[PBE] orthorhombic PtSi (Pnma), (010) slab, thickness t = 5.4 Å (remark: doubtful: it includes the strain energy of another functional's geometry): specific surface energy = 1.6 J m⁻²
[PBE] WNb (Cmmm), (010) surface, 9.1 Å film: specific surface energy = 2.6 J m⁻²
[LDA] Al5GaN6 (P31m), (10-10) slab, thickness t = 4.7 Å (remark: doubtful: it includes the strain energy of another functional's geometry): specific surface energy = 2.8 J m⁻²
[PET-OMat-S (machine-learned potential)] rock-salt ZrN (Fm-3m), (110) surface, 9.6 Å film: specific surface energy = 2.3 J m⁻²
[PBE] CdMgO2 (R-3m), (10-10) slab, thickness t = 3.6 Å: specific surface energy = 1.2 J m⁻²
[PBEsol] Na2CdSnSe4 (C2/m), (010) slab, thickness t = 4.0 Å: specific surface energy = 0.2 J m⁻²
[PBE+D3] Ga4AlPAs4 (I-4m2), (100) slab, thickness t = 8.0 Å: specific surface energy = 0.8 J m⁻²
[PET-MAD-S 1.6 (machine-learned potential)] WMoGe2Si2 (Cmmm), (010) surface, 4.0 Å film: specific surface energy = 1.7 J m⁻²
[PET-OMat-S (machine-learned potential)] CdCrSe2 (R3m), (11-20) slab, thickness t = 6.2 Å: specific surface energy = 0.3 J m⁻²
[PBEsol] AgCoO2 (R-3m), (11-20) slab, thickness t = 7.1 Å: specific surface energy = 1.6 J m⁻²
[vdW-DF-cx] HfTiO4 (Pc), (010) slab, thickness t = 9.4 Å (remark: doubtful: it includes the strain energy of another functional's geometry): specific surface energy = 1.2 J m⁻²
[PET-OMat-S (machine-learned potential)] Heusler Ni2MnSn, (110) slab, thickness t = 6.4 Å: specific surface energy = 1.3 J m⁻²
[PBEsol] Cd4HgSSe4 (R3m), (11-20) slab, thickness t = 6.4 Å: specific surface energy = 0.3 J m⁻²
[PBE] Sb4Se3Te3 (C2/m), (010) slab, thickness t = 6.2 Å (remark: doubtful: it includes the strain energy of another functional's geometry): specific surface energy = 0.4 J m⁻²
[r2SCAN] rutile VO2 (P42/mnm), (100) surface, 13.7 Å film (remark: doubtful: it includes the strain energy of another functional's geometry): specific surface energy = 0.7 J m⁻²
[SevenNet-l3i5 (machine-learned potential)] Ag2NiSn (Pmn2_1), (100) slab, thickness t = 6.8 Å: specific surface energy = 0.8 J m⁻²